Computed values

transition state of the gas-phase protolysis WO2Cl2 + (CH3)3CNH2 → WO2((CH3)3CNH)Cl + HCl, singlet path by ωB97X-D3(BJ) → interatomic distance R(H-Cl) of the incipient bond 1.42 Å, H–Cl Mayer bond order (forming bond) 0.71
TS of the protolysis Zr(CH3O)2Cl2(g) + CH3OH(g) → Zr(CH3O)3Cl(g) + HCl(g), singlet path by ωB97X-D3(BJ) → interatomic distance R(H-Cl) of the incipient bond 1.36 Å, H–Cl Mayer bond order (forming bond) 0.78
TS of the protolysis Ti(OH)Cl3(g) + H2O(g) → Ti(OH)2Cl2(g) + HCl(g), singlet path by ωB97X-D3(BJ) → interatomic distance R(H-Cl) of the incipient bond 1.48 Å, H–Cl Mayer bond order (forming bond) 0.59